PET-MAD-S 1.6 (machine-learned potential) run on Hf2Zr2C3N in R-3m, No. 166 finished: volume = 12.6 Å³/atom
PBEsol run on LiFeHf2O6 in Pmm2, No. 25, at 8 GPa finished: volume = 11.3 Å³/atom